Calculated properties

In2TeSeH2 (P-6m2) | PBEsol | DOS within ~0.2 eV of E_F: 0.350 states/eV per atom | c11: 74.42 GPa | c12: 88.61 GPa | c13: 41.56 GPa | c33: 45.61 GPa | c44: 17.53 GPa
Fe4Ir (I4/m) | optB86b-vdW | DOS within ~0.2 eV of E_F: 0.900 states/eV per atom | spin polarisation in the vicinity of the Fermi level: 11.16 % | maximum site-projected spin moment: 2.550 μB
Pd2Cd5Ag (Cmmm) | r²SCAN | DOS within ~0.2 eV of E_F: 0.304 states/eV per atom
Rh3Ir (Pm-3m) | SCAN | DOS within ~0.2 eV of E_F: 1.172 states/eV per atom | Fermi velocity averaged over the Fermi surface: 5.335 10⁵ m/s
Ti3TaN (Pm-3m) | MS0 | DOS within ~0.2 eV of E_F: 0.530 states/eV per atom
D019 WCo3, -3% biaxial strain in the (0001) plane | r²SCAN | DOS within ~0.2 eV of E_F: 0.561 states/eV per atom | spin polarisation in the vicinity of the Fermi level: 9.74 % | maximum site-projected spin moment: 0.744 μB | ΔE vs. the undeformed cell: 45.00 meV/atom | mean in-plane stress σ_∥ (positive = tensile): -22.64 GPa
HfRh2Pd (P4/mmm) | r²SCAN-L | DOS within ~0.2 eV of E_F: 0.969 states/eV per atom | Fermi velocity averaged over the Fermi surface: 3.587 10⁵ m/s
bcc K, -2% biaxial strain in the (001) plane | LDA | DOS within ~0.2 eV of E_F: 0.663 states/eV per atom | Fermi velocity averaged over the Fermi surface: 8.603 10⁵ m/s | directionally averaged bare plasma frequency: 4.706 eV | basal-plane Drude plasma energy ħω_p: 4.710 eV | c-axis Drude plasma frequency: 4.699 eV | direction-averaged ρλ: 19.01 10⁻¹⁶ Ω m²; vs observed: unstrained K (Im-3m): plasma energy = 3.84 eV (300 K, extrapolated from infrared, Drude fit from infrared), plasma energy = 3.9 eV; unstrained K (bcc, Im-3m): plasma energy = 3.72 eV (optical)
CoNiAg (I4mm) | GAM | DOS within ~0.2 eV of E_F: 0.902 states/eV per atom | Fermi velocity averaged over the Fermi surface: 2.750 10⁵ m/s | spin polarisation in the vicinity of the Fermi level: -69.07 % | maximum site-projected spin moment: 1.915 μB
ZrWS3Se (P3m1) | rev-vdW-DF2 | DOS within ~0.2 eV of E_F: 0.282 states/eV per atom
Co3Ga2Ge2 (Immm) | r²SCAN | DOS within ~0.2 eV of E_F: 0.471 states/eV per atom
Nb2W3C2N3 (P3m1) | r²SCAN | DOS within ~0.2 eV of E_F: 0.191 states/eV per atom
HfZrNbTe6 (P3m1), -0.8% biaxial strain in the (0001) plane | HSE06 | DOS within ~0.2 eV of E_F: 0.358 states/eV per atom
TiPtAu (P4/nmm) | r²SCAN | DOS within ~0.2 eV of E_F: 0.390 states/eV per atom | directionally averaged bare plasma frequency: 3.905 eV | basal-plane Drude plasma energy ħω_p: 4.315 eV | c-axis Drude plasma frequency: 2.917 eV | direction-averaged ρλ: 16.59 10⁻¹⁶ Ω m² | ab-plane ρ × λ: 14.17 10⁻¹⁶ Ω m²
Ta3MoSiP3 (Amm2) | PBEsol | DOS within ~0.2 eV of E_F: 0.235 states/eV per atom | shear modulus (VRH average): 118.8 GPa | aggregate Young's modulus Y (VRH): 299.5 GPa | Poisson's ratio (Hill): 0.261 | longitudinal sound velocity v_l (polycrystalline): 5.970 km/s | polycrystalline transverse sound velocity: 3.397 km/s
MgLaY (I4mm) | r²SCAN+rVV10 (remark: doubtful: the average over energy may be far from the value at the Fermi level itself, and can even change the other way) | DOS within ~0.2 eV of E_F: 1.232 states/eV per atom